Computed values

Within WC, RbKHgSb (P63mc) (remark: doubtful: it includes the strain energy of another functional's geometry) is found to have a total-energy difference E − E_P-6m2 of -3.26 meV atom⁻¹.
SrAuBi (P4/nmm) was studied in LDA (remark: doubtful: it includes the strain energy of another functional's geometry), where its total-energy difference E − E_P-6m2 equals 31.65 meV atom⁻¹.